First-principles data

Compound	System	Functional	Remark	91Zr isotropic hyperfine interaction at the main spin-bearing atom, charge state 0 [MHz]
interstitial H near the interfaces of the Hf$_{0.5}$Zr$_{0.5}$O$_2$/SiO$_2$ stack on Si(001)	3.1 Å into the amorphous Hf0.5Zr0.5O2 from interface 2, the first interface of SiO2 with Hf0.5Zr0.5O2, bonded to 1 O at charge +1, bonded to 2 Hf + 1 Zr at charge -1	DFT-HSE06	one site in one model; the H stays a proton, with its electrons on the stack's own atoms; this method missed its lab check	-93.3